Calculated properties

CaSrZn2Sn2 (space group P-3m1), on the lattice of BaSrZn2Sn2 by LAK → theoretical electronic band gap 0.0 eV
MnPt5Ga4 (space group P4/mmm) by BEEF-vdW → theoretical electronic band gap 0.0 eV